When RuNb4S8 (P63/mmc, No. 194) is calculated with DFT (r2SCAN), the incompressibility is 104 GPa.

As measured, Gd2O3 (cubic C-type, Ia-3) has a bulk modulus of 118 GPa (Birch-Murnaghan fit with free pressure derivative 13.9, uncertainty 21 GPa, high-pressure XRD). When hexagonal Gd2O3 (P-3m1) is calculated with DFT (r2SCAN), the incompressibility is 145 GPa.

We ran DFT (r2SCAN) on NdAu2Ge2 (I4/mmm, No. 139) and found that its incompressibility is 104 GPa.

We ran DFT (r2SCAN) on YTaGe (P4/nmm, No. 129) and found that its incompressibility is 112 GPa.

When CdZnS2 (P3m1, No. 156) is calculated with DFT (r2SCAN), the incompressibility is 66 GPa.

We ran DFT (r2SCAN) on Pd2AuAl2 (P4/mbm, No. 127) and found that its incompressibility is 154 GPa.

When Ca2Rh3IrSb4 (P-4m2) is calculated with DFT (r2SCAN), the incompressibility is 106 GPa.

We ran DFT (r2SCAN) on Ti2Co3Sn2 (R3m, No. 160) and found that its incompressibility is 150 GPa.

We ran r²SCAN+rVV10 on C7H6NNaO3S2 (P212121, No. 19) and found that its incompressibility is 14 GPa.

When NiPdF5 (P-1) is calculated with r²SCAN+U, the incompressibility is 40 GPa.

When La2ScAg2 (P4/mbm, No. 127) is calculated with DFT (r2SCAN), the incompressibility is 55 GPa.

When NaY(PO4)F (C2/m, No. 12) is calculated with DFT (r2SCAN), the incompressibility is 114 GPa.